Crystal  Symmetry  Theory  Formation enthalpy [eV per atom]
InAl₂P₃  P3m1, #156  DFT-PBEsol  -0.43